| formula | system | method | remark | result |
|---|---|---|---|---|
| dissociation of adsorbed SiIN(CH₃)₂ into adsorbed N(CH₃)₂ and SiI on the (110) surface of tetragonal MoSi₂, Mo/Si-terminated | - | harmonic transition-state theory on rev-vdW-DF2 | this method missed its lab check on barriers; an adsorbate has partly split | log10 of the rate constant of the forward reaction in s⁻¹ at 200 °C 3.1; log10 of the rate constant of the forward reaction in s⁻¹ at 300 °C 5.0; log10 of the rate constant of the forward reaction in s⁻¹ at 400 °C 6.3 |
| conversion of adsorbed Ir(acac)3 into adsorbed Ir(acac)2 plus adsorbed acac on Ir(111) covered beforehand with 3.7 CO per nm² | 1.61 nm² cell, acac: acetylacetonate | harmonic transition-state theory on rev-vdW-DF2 | this method missed its lab check on clean surfaces' barriers; DFT didn't follow the whole path; may be too fast, as any rise to the separated fragments isn't counted | log10 of the rate constant of the forward reaction in s⁻¹ at 200 °C -0.7; log10 of the rate constant of the forward reaction in s⁻¹ at 300 °C 1.8; log10 of the rate constant of the forward reaction in s⁻¹ at 400 °C 3.5 |
| surface Ni(CH₂CHCH₂)₂ splitting into Ni(CH₂CHCH₂) and CH₂CHCH₂, all adsorbed, on Ni/Si-terminated NiSi(111) precovered with 2.6 H per nm² | supercell area of 1.16 nm² | harmonic transition-state theory on rev-vdW-DF2 | this method missed its lab check on clean surfaces' barriers; the layer rearranges into a higher form than its reference, and a lower one may exist; may be too fast, as any rise to the separated fragments isn't counted | log10 of the rate constant of the forward reaction in s⁻¹ at 200 °C 8.2; log10 of the rate constant of the forward reaction in s⁻¹ at 300 °C 8.9; log10 of the rate constant of the forward reaction in s⁻¹ at 400 °C 9.5; log10 of the reactive sticking coefficient at 300 °C, neglecting site blocking by the layer 0.0 |
| CH₃OH* + F* → CH₃O* + HF* on Ru(0001) predosed to 11.8 F per nm² | supercell area of 1.02 nm² | harmonic transition-state theory on r2SCAN+rVV10//rev-vdW-DF2 | the same calculation in rev-vdW-DF2 missed its lab check on clean surfaces' barriers; only an estimate, as no saddle converged | log10 k_fwd (s⁻¹ per site, unit coverages) at 200 °C 6.1; log10 k_fwd (s⁻¹ per site, unit coverages) at 300 °C 7.3; log10 k_fwd (s⁻¹ per site, unit coverages) at 400 °C 8.1 |
| the reaction Rh(CH2CHCHCH2)(Cp)* → Rh(CH2CHCHCH2)* + (Cp)* on Rh(211) precovered with 7.3 CO per nm² | 1.78 nm² cell | harmonic transition-state theory on rev-vdW-DF2 | this method missed its lab check on clean surfaces' barriers; DFT didn't follow the whole path; may be too fast, as any rise to the separated fragments isn't counted | log10 of the rate constant of the forward reaction in s⁻¹ at 200 °C -5.0; log10 of the rate constant of the forward reaction in s⁻¹ at 300 °C -1.9; log10 of the rate constant of the forward reaction in s⁻¹ at 400 °C 0.4; log10 of the reactive sticking coefficient at 300 °C, neglecting site blocking by the layer 0.0 |
| the reaction CH3NH2* → CH2NH2* + H* on Al-terminated Ni2Al3(10-11) | - | harmonic transition-state theory on rev-vdW-DF2 | this method missed its lab check on barriers | log10 of the rate constant of the forward reaction in s⁻¹ at 200 °C -0.7; log10 of the rate constant of the forward reaction in s⁻¹ at 300 °C 1.5; log10 of the rate constant of the forward reaction in s⁻¹ at 400 °C 3.1; log10 of the reverse reaction rate per site in s⁻¹ at unit coverages and 300 °C -2.9; log10 of the reactive sticking probability at 300 °C -4.2 |
| elementary step Al(C2H5)2(Cp)* -> Al(C2H5)(Cp)* + C₂H₅* on the Al/Ru-terminated RuAl(110) slab | - | harmonic transition-state theory on RPBE//rev-vdW-DF2 | an adsorbate's ring lies on the surface, and has nearly left its metal | log10 of the rate constant of the forward reaction in s⁻¹ at 200 °C 13.0; log10 of the rate constant of the forward reaction in s⁻¹ at 300 °C 13.1; log10 of the rate constant of the forward reaction in s⁻¹ at 400 °C 13.1; log10 of the reverse reaction rate per site in s⁻¹ at unit coverages and 300 °C 9.2 |
| reaction C2H2* → 2 CH* on Sc/Si-terminated ScSi(010) (axes c < a < b) | - | harmonic transition-state theory on rev-vdW-DF2 | this method missed its lab check on barriers | log10 of the rate constant of the forward reaction in s⁻¹ at 200 °C 0.2; log10 of the rate constant of the forward reaction in s⁻¹ at 300 °C 2.6; log10 of the rate constant of the forward reaction in s⁻¹ at 400 °C 4.3; log10 of the reverse reaction rate per site in s⁻¹ at unit coverages and 300 °C 3.4; log10 of the reactive sticking probability at 300 °C 0.0 |
| Al(CH₃)I₂* → Al(CH₃)I* + I* on Al/Cu-terminated η2-CuAl(001) (axes b < c < a) | - | harmonic transition-state theory on optB88-vdW//rev-vdW-DF2 | the same calculation in rev-vdW-DF2 missed its lab check on barriers; the saddle has no imaginary mode on a rigid slab | log10 of the rate constant of the forward reaction in s⁻¹ at 200 °C 9.3; log10 of the rate constant of the forward reaction in s⁻¹ at 300 °C 9.9; log10 of the rate constant of the forward reaction in s⁻¹ at 400 °C 10.4; log10 of the reverse reaction rate per site in s⁻¹ at unit coverages and 300 °C 10.1; log10 of the reactive sticking probability at 300 °C 0.0 |
| the reaction Al(dmap)(CH3)2* → Al(dmap)(CH3)* + CH3* on Al-terminated θ-CuAl2(001) precovered with 3.3 dmap per nm² | 1.83 nm² cell, dmap: 1-dimethylamino-2-propoxide | harmonic transition-state theory on r2SCAN+rVV10//rev-vdW-DF2 | the same calculation in rev-vdW-DF2 missed its lab check on clean surfaces' barriers; the surface itself rearranges; the layer rearranges into a higher form than its reference, and a lower one may exist | log10 of the rate constant of the forward reaction in s⁻¹ at 200 °C -11.2; log10 of the rate constant of the forward reaction in s⁻¹ at 300 °C -7.4; log10 of the rate constant of the forward reaction in s⁻¹ at 400 °C -4.8; log10 of the reverse reaction rate per site in s⁻¹ at unit coverages and 300 °C 3.3; log10 of the reactive sticking coefficient at 300 °C, neglecting site blocking by the layer -19.9 |
| H transfer to the surface (SiH₄* → SiH₃* + H*) on the Si-terminated (112) slab of tetragonal WSi₂ with a preadsorbed O layer of 14.5 atoms nm⁻² | supercell area of 1.24 nm² | harmonic transition-state theory on rev-vdW-DF2 | this method missed its lab check on clean surfaces' barriers; the surface itself rearranges; the layer has a lower arrangement that the search missed; the barrier may be too high, as the path starts above the reactants' lowest state; the layer rearranges into a higher form than its reference, and a lower one may exist; may include a further rebuilding of the surface | log10 of the rate constant of the forward reaction in s⁻¹ at 200 °C -10.7; log10 of the rate constant of the forward reaction in s⁻¹ at 300 °C -6.7; log10 of the rate constant of the forward reaction in s⁻¹ at 400 °C -4.0 |
| elementary step Pt(cyclo[C(CH₂)CHCHCHCH])(CH₃)₃(ads) → Pt(CH₃)₃(ads) + cyclo[C(CH₂)CHCHCHCH](ads) on the Pt(111) surface | - | harmonic transition-state theory on RPBE//rev-vdW-DF2 | an adsorbate's ring lies on the surface, and has nearly left its metal | log10 of the rate constant of the forward reaction in s⁻¹ at 200 °C 12.9; log10 of the rate constant of the forward reaction in s⁻¹ at 300 °C 12.8; log10 of the rate constant of the forward reaction in s⁻¹ at 400 °C 12.8 |
| reaction Co(acac)3* + H* → Co(acac)2* + Hacac* on Co/Si-terminated CoSi(100) precovered with 10.2 H per nm² | 1.56 nm² cell, Hacac: acetylacetone (enol), acac: acetylacetonate | harmonic transition-state theory on RPBE//rev-vdW-DF2 | the barrier may be too low, as DFT didn't follow the whole path; DFT didn't follow the whole path; may be too fast, as any rise to the separated fragments isn't counted | log10 k_fwd (s⁻¹ per site, unit coverages) at 200 °C -18.4; log10 k_fwd (s⁻¹ per site, unit coverages) at 300 °C -13.4; log10 k_fwd (s⁻¹ per site, unit coverages) at 400 °C -9.8 |
| the reaction HCl* → Cl* + H* on Si-terminated Mo3Si(110) precovered with 8.9 Cl per nm² | 1.35 nm² cell | harmonic transition-state theory on rev-vdW-DF2 | this method missed its lab check on clean surfaces' barriers; the layer rearranges into a higher form than its reference, and a lower one may exist | log10 of the rate constant of the forward reaction in s⁻¹ at 200 °C -1.0; log10 of the rate constant of the forward reaction in s⁻¹ at 300 °C 1.1; log10 of the rate constant of the forward reaction in s⁻¹ at 400 °C 2.6; log10 of the reverse reaction rate per site in s⁻¹ at unit coverages and 300 °C 3.9; log10 of the reactive sticking coefficient at 300 °C, neglecting site blocking by the layer -11.3 |
| reaction Ti(CH3CH(CH3)O)4* → Ti(CH3CH(CH3)O)3(CH3C(CH3)O)* + H* on Si-terminated C54-TiSi2(111) precovered with 7.7 Cl per nm² | supercell area of 1.82 nm² | harmonic transition-state theory on optB88-vdW//rev-vdW-DF2 | the same calculation in rev-vdW-DF2 missed its lab check on clean surfaces' barriers; the surface itself rearranges; an adsorbed state may be short-lived; the layer rearranges into a higher form than its reference, and a lower one may exist; may include a further rebuilding of the surface; may be too fast, as any rise to the separated fragments isn't counted | log10 of the rate constant of the forward reaction in s⁻¹ at 200 °C -3.1; log10 of the rate constant of the forward reaction in s⁻¹ at 300 °C -0.7; log10 of the rate constant of the forward reaction in s⁻¹ at 400 °C 0.9 |
| reaction Al(CH3CH(CH2)CH3)3Cl* + Ni(tmeda)Cl* → Ni(CH3CH(CH2)CH3)(tmeda)Cl* + Al(CH3CH(CH2)CH3)2Cl* on Al-terminated NiAl(100) | tmeda: tetramethylethylenediamine | harmonic transition-state theory on RPBE//rev-vdW-DF2 | close to its periodic image, so may depend on the cell's size; only an estimate, as no saddle converged | log10 k_fwd (s⁻¹ per site, unit coverages) at 200 °C -24.5; log10 k_fwd (s⁻¹ per site, unit coverages) at 300 °C -18.0; log10 k_fwd (s⁻¹ per site, unit coverages) at 400 °C -13.4; log10 of the reverse reaction rate per site in s⁻¹ at unit coverages and 300 °C 0.2 |
| scission of surface-bound CoH(PF₃) into surface-bound CoH and PF₃ on the Co/Si termination of CoSi₂(110) | - | harmonic transition-state theory on optB88-vdW//rev-vdW-DF2 | the same calculation in rev-vdW-DF2 missed its lab check on barriers | log10 of the rate constant of the forward reaction in s⁻¹ at 200 °C 8.1; log10 of the rate constant of the forward reaction in s⁻¹ at 300 °C 8.9; log10 of the rate constant of the forward reaction in s⁻¹ at 400 °C 9.5; log10 of the reverse reaction rate per site in s⁻¹ at unit coverages and 300 °C 2.0 |
| reaction Rh(CH2CHCH2)* → Rh* + CH2CHCH2* on Si-terminated MnP-type RhSi(011) (axes b < a < c) precovered with 15.2 Si per nm² | supercell area of 1.58 nm² | harmonic transition-state theory on optB88-vdW//rev-vdW-DF2 | the same calculation in rev-vdW-DF2 missed its lab check on clean surfaces' barriers; the saddle has no imaginary mode on a rigid slab; the surface itself rearranges | log10 of the rate constant of the forward reaction in s⁻¹ at 200 °C 8.9; log10 of the rate constant of the forward reaction in s⁻¹ at 300 °C 9.6; log10 of the rate constant of the forward reaction in s⁻¹ at 400 °C 10.2; log10 of the reverse reaction rate per site in s⁻¹ at unit coverages and 300 °C 9.9 |
| reaction NiCp(NO)* → Ni(cyclo[CCHCHCHCH])(NO)* + H* on Si-terminated NiSi2(111) precovered with 15.6 Si per nm² | supercell area of 1.15 nm² | harmonic transition-state theory on optB88-vdW//rev-vdW-DF2 | the same calculation in rev-vdW-DF2 missed its lab check on clean surfaces' barriers; the surface itself rearranges; may be too fast, as any rise to the separated fragments isn't counted | log10 of the rate constant of the forward reaction in s⁻¹ at 200 °C -7.7; log10 of the rate constant of the forward reaction in s⁻¹ at 300 °C -4.1; log10 of the rate constant of the forward reaction in s⁻¹ at 400 °C -1.6; log10 of the reactive sticking probability at 300 °C -6.1 |
| scission of surface-bound Co(CO)₂ into surface-bound Co(CO) and CO on the Al/Co termination of CoAl(110) | - | harmonic transition-state theory on RPBE//rev-vdW-DF2 | a ligand is bound by another atom than usual; may include the slab's own magnetism | log10 of the rate constant of the forward reaction in s⁻¹ at 200 °C 7.0; log10 of the rate constant of the forward reaction in s⁻¹ at 300 °C 8.1; log10 of the rate constant of the forward reaction in s⁻¹ at 400 °C 8.8 |
| conversion of adsorbed CH₃C(CH)(CH₃)NH₂ and adsorbed oxygen into adsorbed CH₃C(C)(CH₃)NH₂ and adsorbed OH on W(110) | - | harmonic transition-state theory on rev-vdW-DF2 | this method missed its lab check on barriers | log10 k_fwd (s⁻¹ per site, unit coverages) at 200 °C -0.1; log10 k_fwd (s⁻¹ per site, unit coverages) at 300 °C 2.3; log10 k_fwd (s⁻¹ per site, unit coverages) at 400 °C 3.9; log10 of the reverse reaction rate per site in s⁻¹ at unit coverages and 300 °C 7.2 |
| dissociation of adsorbed HfH(NH₂)Cl₂ into adsorbed Hf(NH₂)Cl₂ and H on the Hf/N-terminated HfN(100) surface | - | harmonic transition-state theory on optB88-vdW//rev-vdW-DF2 | the same calculation in rev-vdW-DF2 missed its lab check on barriers | log10 of the rate constant of the forward reaction in s⁻¹ at 200 °C -1.8; log10 of the rate constant of the forward reaction in s⁻¹ at 300 °C 0.9; log10 of the rate constant of the forward reaction in s⁻¹ at 400 °C 2.8; log10 of the reverse reaction rate per site in s⁻¹ at unit coverages and 300 °C 9.5 |
| the reaction SiH3CH3* → CH3* + SiH3* on Si-terminated PtSi(011) (axes b < a < c) precovered with 5.1 F per nm² | 1.58 nm² cell | harmonic transition-state theory on RPBE//rev-vdW-DF2 | it may split as it lands; the reactant is unbound in this method, so this means little | log10 of the rate constant of the forward reaction in s⁻¹ at 200 °C -13.9; log10 of the rate constant of the forward reaction in s⁻¹ at 300 °C -9.4; log10 of the rate constant of the forward reaction in s⁻¹ at 400 °C -6.2 |
| elementary step SiCl₄* → SiCl₃* + Cl* on the Si-terminated (101̄2) surface of TaSi₂ at a preadsorbed Si coverage of 11.8 nm⁻² | supercell area of 1.53 nm² | harmonic transition-state theory on rev-vdW-DF2 | this method missed its lab check on clean surfaces' barriers; DFT didn't follow the whole path; may be too fast, as any rise to the separated fragments isn't counted | log10 of the rate constant of the forward reaction in s⁻¹ at 200 °C 6.6; log10 of the rate constant of the forward reaction in s⁻¹ at 300 °C 7.5; log10 of the rate constant of the forward reaction in s⁻¹ at 400 °C 8.2; log10 of the reactive sticking probability at 300 °C -4.3 |